formula, case, method, remark, result
4H-carborundum, "F–Mg complex (F_i–Mg_Si), 4H polytype, -1 charge state, Si site with 4 C neighbors at 1.88–1.89 Å", r2SCAN, such values missed their lab check, "initial-state C 1s core-level binding-energy shift relative to the perfect crystal, averaged over 2 atoms 2.2 Å from the defect center -1.82 eV; initial-state C 1s BE shift vs. pristine bulk (one atom at 2.3 Å from the defect center, lower-valued of 2 distinct environments there) -1.66 eV; initial-state C 1s core-level binding energy shift relative to the pristine crystal for an atom 2.3 Å from the defect center (higher value of 2 inequivalent site types at that distance) 1.37 eV; Si 2p binding energy shift relative to defect-free bulk in the initial-state approximation (single atom 2.9 Å from the defect centre) -0.63 eV; Si 2p BE(defective) − BE(pristine), initial state only, 2-atom mean for the lower-valued of 2 kinds of site at 3.1 Å from the defect centre -0.64 eV; initial-state Si 2p core-level binding energy shift relative to the pristine crystal for an atom 3.1 Å from the defect center (higher value of 2 inequivalent site types at that distance) -0.25 eV"
a-InGaZnO4 (cooling rate 3 K/ps), "O atom (bonded to 2 In and 2 Zn at 2.02 to 2.12 Å), undefected host, quenched structure no. 6", r2SCAN, such values missed their lab check; a learned potential made the glass, ¹⁷O C_Q 2.97 MHz; electric-field-gradient (EFG) asymmetry η 0.41